Simulation summary

V_In defect in the vicinity of the interface between Al2O3 and the As-terminated (001) surface of In0.5Ga0.5As, interface 2 (lower, As-terminated In0.5Ga0.5As (001) vs Al2O3), 8.4 Å into In0.5Ga0.5As, site with 4 As bonds by HISS (remark: one site in one model; a metastable level in HSE06; the defect moves or rebonds away from this site; a broken-symmetry spin state; the same calculation in HSE06 missed its lab check) => energy of the 0/-1 transition level relative to the valence-band edge of In0.5Ga0.5As 0.18 eV